clean Ru(0001), C atom (in C6H5CoO; bonded to H, 2 C and Co; one of 5 alike) of reacted CoCp(CO)2 (split into C6H5CoO (on Ru) and CO (on Ru)), coverage 0.99 per nm²; r2SCAN ΔSCF on r2SCAN+rVV10 geometries (remark: its lab check passed, but had no case like this; other products may be lower); binding energy of the C 1s photoemission line (zero at the Fermi level, calibrated using one measured line): 284.23 eV
clean W(110), C atom (bonded to 3 H and C; one of 2 alike) of intact adsorbed tricarbonyl(2,3-dimethylbutadiene)ruthenium, coverage 0.88 per nm²; RPBE ΔSCF on r2SCAN+rVV10 geometries (remark: its lab check passed, but had no case like this; at best metastable, as a reacted form is lower; a charge-transfer final state, so the main line may lie higher); binding energy of the C 1s photoemission line (zero at the Fermi level, calibrated using one measured line): 285.10 eV
clean m-ZrO2(-111), C atom (bonded to 3 H and C; one of 2 alike) of intact adsorbed iPrOH, coverage 0.75 per nm²; r2SCAN ΔSCF on r2SCAN+rVV10 geometries (remark: its lab check passed, but had no case like this); carbon 1s ionisation energy referred to the adsorbate-free surface's vacuum level after calibration against a single measured line: 290.27 eV
clean m-HfO2(-111), C atom (bonded to 2 O and C, and to O of the surface) of intact adsorbed acetic acid, coverage 0.76 per nm²; HSE06 ΔSCF on r2SCAN+rVV10 geometries (remark: its lab check passed, but had no case like this; at best metastable, as a reacted form is lower); carbon 1s ionisation energy referred to the adsorbate-free surface's vacuum level after calibration against a single measured line: 294.58 eV
bare a-InGaZnO4, C atom (bonded to 3 H and C; 0.2 Å above the adsorbate-free surface's top heavy atom; one of 2 alike) of intact adsorbed InEt3, coverage 0.86 per nm²; HSE06 ΔSCF on r2SCAN+rVV10 geometries (remark: its lab check passed, but had no case like this; one small patch, and a learned potential made the glass; at best metastable, as a reacted form is lower); carbon 1s ionisation energy referred to the adsorbate-free surface's vacuum level after calibration against a single measured line: 290.20 eV
bare Si0.5Ge0.5(100) in the p(2×2) buckled-dimer reconstruction, C atom (bonded to 3 H and O) of intact adsorbed MeOH, coverage 0.82 per nm²; PBEsol ΔSCF on r2SCAN+rVV10 geometries (remark: one random arrangement of the alloy; less sure, as electrons probably drifted into a level that the hole pulls down); carbon 1s ionisation energy referred to the adsorbate-free surface's vacuum level after calibration against a single measured line: 291.85 eV
amorphous HfO2 sandwiched between Ti3AlC(001) electrodes, mean line of the regular C atoms inside the electrode in a stack; LAK ΔSCF on r2SCAN geometries (remark: one small model of the interface); carbon 1s photoelectron binding energy Eb below the Fermi level, calibrated to one experimental reference line: 282.11 eV
adsorbate-free Ge(100) with buckled Ge-Ge dimers in a p(2×2) arrangement, C atom (bonded to 3 H and Si; one of 3 alike) of intact adsorbed SiMe3(NMe2), coverage 0.78 per nm²; r2SCAN ΔSCF on r2SCAN+rVV10 geometries (remark: its lab check passed, but had no case like this); carbon 1s ionisation energy referred to the adsorbate-free surface's vacuum level after calibration against a single measured line: 289.49 eV
TiN(111) covered by 2/3 ML O + 1/3 ML OH, both on the N sites that continue the bulk lattice, C atom (in C7H18NSi, which has no bond to the surface; bonded to 2 H, N and C; one of 2 alike) of reacted trimethyl(pyrrolidino)silane (turned into C7H18NSi (with H from the slab, with no bond to the surface)), coverage 1.08 per nm²; r2SCAN ΔSCF on r2SCAN+rVV10 geometries (remark: its lab check passed, but had no case like this; an idealized termination; other products may be lower; the hole is probably overscreened in this small cell; a charge-transfer final state, so the main line may lie higher); binding energy of the C 1s photoemission line (zero at the Fermi level, calibrated using one measured line): 287.62 eV
α-cristobalite SiO2(101) with 4.9 Q³ silanols/nm², C atom (in C16H41N4Nb; bonded to N and 3 C) of reacted Nb(NtBu)(NEt2)3 (turned into C16H41N4Nb (with H2 from the slab, on O)), coverage 0.61 per nm²; r2SCAN ΔSCF on r2SCAN+rVV10 geometries (remark: its lab check passed, but had no case like this; other products may be lower); carbon 1s ionisation energy referred to the adsorbate-free surface's vacuum level after calibration against a single measured line: 291.60 eV
bare CoSi2(111), ending in a Si-Co-Si trilayer, C atom (in C3H5O; bonded to 2 H and 2 C) of reacted EtCOOH (split into C3H5O (on Co and Si) and OH (on Si)), coverage 0.91 per nm²; RPBE ΔSCF on r2SCAN+rVV10 geometries (remark: its lab check passed, but had no case like this; other products may be lower); binding energy of the C 1s photoemission line (zero at the Fermi level, calibrated using one measured line): 284.41 eV
clean Mo(110), C atom (bonded to H and 2 O, and to Mo of the surface) of intact adsorbed HCOOH, coverage 0.89 per nm²; r2SCAN ΔSCF on r2SCAN+rVV10 geometries; binding energy of the C 1s photoemission line (zero at the Fermi level, calibrated using one measured line): 286.17 eV